Simulation summary

Task: estimate the r2SCAN+rVV10 result for the reaction Al* + 3 F* + 2 C2H6(g) → Al vacancy + AlF(C2H5)2(g) + 2 HF(g) at a top Al atom (originally bonded to 4 F and 2 O) on AlOF in the amorphous phase (restructured surface, 1.39 nm² supercell) (remark: this method missed its lab check on which materials etch; one site of one small amorphous model).
Answer: energy of the overall reaction per atom removed 9.59 eV